DFT results

Crystal  Space group  System  Functional  Remark  ¹⁷⁷Hf Fermi contact hyperfine interaction [MHz]  ¹⁷⁷Hf dipolar HFC A_dip (A∥ = A_iso + 2A_dip) [MHz]
monoclinic HfO2  P21/c  N on O's site next to N on O's site, charge +1, spin 1/2, on the O site with 3 Hf at a mean 2.08 Å and the O site with 3 Hf at a mean 2.08 Å, about C1 symmetry, nucleus: Hf with 6 O at 2.06 to 2.27 Å and 1 N at 2.20 Å, 3.01 Å from the atom with the most spin  PBEsol on HSE06 geometries  the isotropic part lacks core polarization  90.9  6.22